Simulation summary

Ba3Ti2O6(O2) (space group P1) | r2SCAN meta-GGA | cell volume per atom: 15 Å^3/atom